YGa2AlN4 (Pm)
functional: DFT (LDA)
harmonic mean of the directional hole effective masses: 2.153 m_e

open-framework Si (Si24), at 2 GPa
functional: GFN1-xTB (tight binding)
harmonic mean of the directional hole effective masses: 0.447 m_e
experiment: Si (diamond, Fd-3m) at ambient pressure: hole mass 0.5 m_e (298 K)

ScInAlN3 (Cm), Cm order with 29% unlike pairs
functional: DFT-PBE
harmonic mean of the directional hole effective masses: 0.643 m_e
ΔE vs. Cc order: -1.232 meV atom⁻¹

ordered LuIn0.5Ga0.5O3 (P-3m1), on the lattice of Sc2InGaO6
functional: vdW-DF-C09
harmonic mean of the directional hole effective masses: 0.642 m_e

MgSiO3 (C2/m)
functional: DFT-PBE
harmonic mean of the directional hole effective masses: 2.574 m_e

InGaAlP3 (P3m1)
functional: DFT-PBEsol
harmonic mean of the directional hole effective masses: 0.236 m_e
isotropic shear modulus μ (Hill approximation): 41.99 GPa
Hill-averaged Young's modulus: 106.8 GPa
elastic modulus C11: 139.6 GPa
elastic modulus C12: 48.40 GPa

ordered SrTi0.5Hf0.5O3 (I4/m)
functional: LAK
remark: doubtful
harmonic mean of the directional hole effective masses: 1.944 m_e

CrBr2 (P-1), +0.5% biaxial strain in the (001) plane
functional: PBE+D3(BJ)
harmonic mean of the directional hole effective masses: 2.226 m_e
largest local spin magnetic moment μ_spin: 3.387 μB
ΔE vs. the undeformed cell: 0.121 meV atom⁻¹
mean in-plane normal stress in the tension-positive convention: 0.286 GPa